First-principles data

Task: estimate the r2SCAN+rVV10//rev-vdW-DF2 result for the reaction Al(iPr-amd)(C2H5)* → Al(iPr-amd)* + C2H5* on Al/Cu-terminated η2-CuAl(001) (axes b < c < a) (iPr-amd: N,N'-diisopropylacetamidinate) (remark: the same calculation in rev-vdW-DF2 missed its lab check).
Answer: activation energy (E_a) relative to the adsorbed reactant state 1.14 eV

Q: What does r²SCAN give for a Ga atom (with a share of the trapped electrons; neighbours O at 1.86, 1.87 and 1.91 Å; nearest metal In at 2.64 Å; 2.58 Å from the defect) at an O vacancy holding one H (charge -1; as H on metal; the missing O was bonded to 1 In, 1 Ga and 1 Zn; nearest metals Zn at 1.7 Å, In at 2.0 Å, Ga at 2.6 Å, Ga at 3.4 Å and Ga at 3.6 Å) in InGaZnO4 (amorphous, quench rate = 3 K/ps) (remark: such values missed their lab check; a learned potential made the glass; metals trap two of the electrons, and in HSE06 such forms are almost never as stable as charge +1)?
A: The NQCC C_Q for Ga-71 is 29.4 MHz and the electric field gradient asymmetry parameter is 0.09.

Q: What does PBE0-D3(BJ)/SMD//B3LYP-D4 with no outer waters and a literature proton hydration energy give for [Y(C6H4O2)(H2O)7]⁺ = [Y(C6H4O2)(OH)(H2O)5] + H2O + H⁺ (aqueous) (ligand, in any protonation state: catecholate) (remark: the same calculation in ωB97M-V/SMD missed its lab check; the method's mean absolute error on like measurements is 4.1 log units)?
A: The acid dissociation constant (pKa) at 25 °C is 8.9.

Q: What does RPBE on rescaled rev-vdW-DF2 geometries give for one Pd atom in Ru(10-10) (substitutional site, top surface layer) (remark: the same calculation in rev-vdW-DF2 missed its lab check on pure metals)?
A: The E_sub (Pd replacing Ru, solid Pd and Ru as references) is -0.41 eV and the ΔE_seg (this site minus the equivalent site at 4.6 Å depth) is -0.89 eV.